Simulation summary

Compound	Space group	System	Method	Remark	Result
Ag₂GeTe₂Se	Cmc2₁, no. 36	electrons in the conduction band	HSE06+SOC	-	S (300 K, doping 1e+18 cm⁻³) -207 μV K⁻¹; S (300 K, doping 1e+19 cm⁻³) -72 μV K⁻¹; S (300 K, doping 1e+20 cm⁻³) -59 μV K⁻¹
MgGa₂Te₂Se₂	P1, no. 1	-	r2SCAN+rVV10 and r2SCAN	signs depend on the cell's orientation	piezoelectric stress coefficient e11 0.06 C/m²; piezoelectric stress coefficient e12 0.00 C/m²; piezoelectric stress coefficient e13 0.03 C/m²; piezoelectric stress coefficient e14 -0.08 C/m²; piezoelectric stress coefficient e15 0.01 C/m²; piezoelectric stress coefficient e16 0.01 C/m²